Calculated properties

Compound & Space group & Method & Plasma frequency ω_p [eV] & RMS Fermi velocity [×10⁵ m/s] & Product of electrical resistivity ρ and carrier mean free path λ [×10⁻¹⁶ Ω m²] & Lowest plasma frequency ω_p [eV] & Plasma frequency along the direction where it is highest [eV] & ρ_0λ along the best axis [×10⁻¹⁶ Ω m²] \\
\hline
MgHfAs₂ & R3̄m, No. 166 & r2SCAN & 2.41 & 5.55 & 48.4 & 2.07 & 2.56 & 43.9 \\
MnRh3 & Cmmm & r2SCAN & 4.96 & 3.68 & 8.42 & 4.67 & 5.30 & 8.18 \\